rev-vdW-DF2 run on CH3C(O)2CHC(C)O/Mo(110) adsorption system finished: shortest adsorbate-to-substrate C–Mo bond distance = 2.07 Å, shortest adsorbate-to-substrate O–Mo bond distance = 2.11 Å, largest C-C bond length inside the adsorbate = 1.53 Å, r_max(C–O), adsorbate-internal bonds = 1.46 Å
r2SCAN+rVV10 run on α-cristobalite SiO2(101) with 4.9 single silanols per nm², etch step (*O)3Si(SH) + HF(g) → (*O)2SiF(SH) + *OH (HF breaking the Si-O back bond), 1.63 nm² cell finished: E_HOMO − E_vac of the slab before reaction = -7.30 eV, lowest unoccupied orbital energy of the initial slab on the absolute vacuum scale = -1.63 eV, dipole change Δμ per cell along the outward surface normal (adsorbed-product state minus starting surface) = 0.15 e Å
r2SCAN + defect scattering theory run on Al3Ti (titanium trialuminide) in I4/mmm, Ru atom occupying a Ti lattice site, D0_22 structure (remark: not checked against measurements) finished: direction-averaged residual resistivity per atomic percent in the dilute limit = 33.3 μΩ cm per at.%, dilute-limit defect resistivity per at.% for current along a = 30.6 μΩ cm per at.%, residual resistivity increase per at.% of defects along [001], dilute limit = 38.6 μΩ cm per at.%
r2SCAN on r2SCAN+rVV10 geometries run on clean Si(100)-p(2×2) with buckled dimers, intact adsorbed HCHO, adsorbate coverage of 0.85 per nm² finished: vacuum level with the adsorbate relative to that of the adsorbate-free surface = -0.09 eV